Computed values

compound; symmetry; case; method; remark; result
anatase TiO2; I41/amd; Al on Ti's site next to interstitial H, charge +1, spin 1/2, about Cs symmetry, nucleus: Ti with 6 O at 1.87 to 2.35 Å, 2.35 Å from the atom with the most spin; HSE; a lower, rearranged state exists; "⁴⁷Ti isotropic hyperfine coupling constant 1.36 MHz; ⁴⁷Ti anisotropic hyperfine coupling b (A∥ = a + 2b) -0.02 MHz; nuclear quadrupole coupling constant C_Q of ⁴⁷Ti 34.6 MHz; EFG asymmetry parameter η 0.04; Voronoi spin population of the atom -0.008 electrons; integrated p spin density inside the atomic PAW sphere -0.002 electrons"
wurtzite AlN; -; pair made of calcium on the aluminum site and titanium on the aluminum site (Ca(Al)–Ti(Al)), charge +1, spin 1/2, about C1 symmetry, nucleus: Ti with 4 N at 1.85 to 1.93 Å, part of the defect, 4.76 Å from the atom with the most spin; DD-PBE0 on HSE06 geometries; transition-metal guests' couplings missed their lab check; "⁴⁷Ti isotropic hyperfine coupling constant 0.06 MHz; ⁴⁷Ti anisotropic hyperfine coupling b (A∥ = a + 2b) -0.04 MHz"
rock salt MgO; -; pair made of titanium on the magnesium site and a vacancy on the oxygen sublattice (Ti(Mg)–V(O)), charge -1, spin 3/2, about C4v symmetry, nucleus: Ti with 5 O at 2.23 to 2.36 Å, part of the defect and with the most spin; DD-PBE0 on HSE06 geometries; "transition-metal guests' couplings missed their lab check; much of the isotropic part may be the PAW potential's error; the orbital term is left out, and may be large"; ⁴⁷Ti isotropic hyperfine coupling constant 20.5 MHz
tetragonal SrTiO₃; I4/mcm; pair made of magnesium on the titanium site and a vacancy on the oxygen sublattice (Mg(Ti)–V(O)), charge +1, spin 1/2, on the O site with 4 Sr and 2 Ti at a mean 2.49 Å, about C1 symmetry, nucleus: Ti with 5 O at 1.76 to 1.95 Å, 1.94 Å from the atom with the most spin; r2SCAN on HSE06 geometries; "this charge is never the stable one; some of the distortion may be the host's own; in a test radical the isotropic part was over 25% off the all-electron value"; "⁴⁷Ti isotropic hyperfine coupling constant 6.76 MHz; ⁴⁷Ti anisotropic hyperfine coupling b (A∥ = a + 2b) -0.06 MHz"
zinc-blende GaAs; F-43m; interstitial Ti, charge +2, spin 1, about C3v symmetry, nucleus: Ti with 4 Ga at 2.66 to 2.71 Å and 6 As at 2.79 to 2.87 Å, part of the defect and with the most spin; DD-PBE0 on HSE06 geometries; "transition-metal guests' couplings missed their lab check; much of the isotropic part may be the PAW potential's error; the orbital term is left out, and may be large"; ⁴⁷Ti isotropic hyperfine coupling constant 20.4 MHz
4H-SiC; -; pair made of nitrogen on the carbon site and titanium on the silicon site (N(C)–Ti(Si)), 4H polytype, charge 0, spin 1/2, on the hexagonal site of C and the quasi-cubic site of Si, about Cs symmetry, nucleus: Ti with 3 C at 2.01 to 2.13 Å and 1 N at 2.11 Å, part of the defect and with the most spin; r2SCAN on HSE06 geometries; "transition-metal guests' couplings missed their lab check; much of the isotropic part may be the PAW potential's error; the orbital term is left out, and may be large; in a test radical the isotropic part was over 25% off the all-electron value"; ⁴⁷Ti isotropic hyperfine coupling constant 17.5 MHz
monoclinic Ga₂O₃; -; pair made of aluminum on the gallium site and titanium on the gallium site (Al(Ga)–Ti(Ga)), charge 0, spin 1/2, on the Ga site with 6 O at a mean 2.00 Å and the Ga site with 6 O at a mean 2.00 Å, about C1 symmetry, nucleus: Ti with 6 O at 1.96 to 2.15 Å, part of the defect and with the most spin; HSE; "transition-metal guests' couplings missed their lab check; much of the isotropic part may be the PAW potential's error; the orbital term is left out, and may be large"; ⁴⁷Ti isotropic hyperfine coupling constant 38.8 MHz